Computed values

| Crystal | Symmetry | Case | Theory | Remark | Result |
|---|---|---|---|---|---|
| AuAg | R-3m | (10-10) surface, 4.2 Å film | revPBE | - | workfunction 4.7 eV |
| Ga2AlAsSb2 | P3m1 | neutral Al-on-As antisite, 24-atom cell, from the pure elements | revPBE | doubtful: it includes the strain energy of another functional's geometry | E_form 2.1 eV |
| RuRhAl2 | P4/mmm | - | PBEsol | - | cell parameter a 4.196 Å; unit-cell parameter c 2.981 Å |
| TaNbC2 | P-6m2 | neutral B interstitial, 48-atom supercell, referenced to the pure elements | r2SCAN | - | E_form 2.9 eV |